First-principles data

With r²SCAN+rVV10, we obtain for the reaction Si2H5* → SiH2* + SiH3* (decomposition of an adsorbed fragment; the group's SiH3 moves to a surface Si atom that is three or more bonds from its site, and its Si atom bonds to a surface Si atom that is bonded to its site) at neighbouring atoms of two dimers in one row (Si-Si2H5 and Si-H) on otherwise clean silicon (001)-(2×1) surface (2.36 nm² cell) (remark: this method missed its lab check on barriers; a bare dimer is flat rather than buckled in some state; a spin crossing wasn't calculated; an unconfirmed saddle) an energy barrier of 0.74 eV and a barrier for the reverse reaction of 1.57 eV.
Calculations on the reaction C2H5* → CH3CH* + H* on Si-terminated Mo5Si3(110) with rev-vdW-DF2 (remark: this method missed its lab check; the barrier may be too low, as DFT didn't follow the whole path) yield an energy barrier for the surface reaction from the adsorbed initial state of 0.78 eV.